First-principles data

Task: estimate the ωB97M-V//ωB97X-D3(BJ) result for gaseous IrH(PF3)4 (name: hydridotetrakis(trifluorophosphine)iridium).
Answer: change in the cation's energy on relaxing from the neutral's geometry -1.30 eV

Q: What does ωB97M-V//ωB97X-D3(BJ) give for gaseous Zr(OMe)4 (name: tetramethoxozirconium)?
A: The change in the cation's energy on relaxing from the neutral's geometry is -0.66 eV.

Task: estimate the ωB97M-V//ωB97X-D3(BJ) result for gaseous CoCl(CO)2 (name: dicarbonylchlorocobalt).
Answer: change in the cation's energy on relaxing from the neutral's geometry -0.50 eV

Task: estimate the ωB97M-V//ωB97X-D3(BJ) result for gaseous ZrMeCl2 (name: dichloro(methyl)zirconium).
Answer: change in the cation's energy on relaxing from the neutral's geometry -0.34 eV